Calculated properties

Q: What does SCAN give for NaBeP in P-6m2?
A: The calculated smallest direct gap is 1.995 eV.